Calculated properties

According to PBE0-D3(BJ)//ωB97X-D3(BJ), the reactant complex of the gas-phase oxidative addition Ru(Me-amd)2(CO) + SiH2Cl2 → Ru(Me-amd)2(SiH2Cl)Cl(CO) (singlet; Me-amd: N,N'-dimethylacetamidinate) (remark: not checked against measurements) has an enthalpy relative to the separated reactants at 298 K of -139.0 kJ/mol.